Computed values

Ni2NbTa3Si4 in Cm
functional: DFT (r2SCAN)
mean Nb–neighbor distance (15 nearest neighbors): 2.903 Å
mean Ta–neighbor distance (15 nearest neighbors): 2.901 Å

Nb3TiSi2 in Fmm2
functional: DFT (r2SCAN)
mean Nb–neighbor distance (15 nearest neighbors): 3.018 Å

Ti3NbSi2 in Fmm2
functional: DFT (r2SCAN)
mean Nb–neighbor distance (15 nearest neighbors): 2.992 Å